Simulation summary

When an O atom (of a hydroxyl; neighbours Ga at 1.95 Å (which has 4 O), Ga at 2.17 Å (5 O), Zn at 2.20 Å (5 O); H at 0.976 Å; 0.98 Å from the defect) at interstitial H (charge +1; as a hydroxyl; nearest metals Ga at 2.4 Å, Ga at 2.6 Å, Zn at 2.6 Å, Zn at 2.9 Å and Ga at 3.0 Å) in underdense amorphous InGaZnO4 of density 5.53 g/cm³ (1 eV broadening applied, energy calibrant: measured ZnO peak) is calculated with LAK with a full core hole on r²SCAN geometries (remark: not checked against measurements; a learned potential made the glass), the maximum cross-section σ_max of the 1st of 2 O K-edge absorption peaks is 1.65 Mb and the O K-edge XAS intensity at the top of peak 2 of 2 (as a cross section) is 1.05 Mb.